DFT results

With PBE, we obtain for RbLiTa2O6 (Amm2) a reciprocal of the direction-averaged inverse hole effective mass of 1.681 m_0.

With r²SCAN, we obtain for Mg4ZnO5 (I4/mmm) an effective mass of electrons of 0.37 m_0.